Computed values

Within PBEsol ΔSCF on r2SCAN+rVV10 geometries, a surface Hf atom (bonded to 6 O, and to N of the adsorbate; 1.3 Å below the adsorbate-free surface's top heavy atom) beside intact adsorbed NMe3 on clean ($\bar{1}$11)-oriented monoclinic HfO$_2$ surface (surface coverage 0.76 nm⁻²) (remark: its lab check passed, but had no case like this; its calibration, in a metal, may not carry over; less sure for a transition metal in a compound) is found to have a core-level Hf 4f7/2 binding energy (from the vacuum level of the adsorbate-free surface, calibrated to one measured line) of 21.29 eV.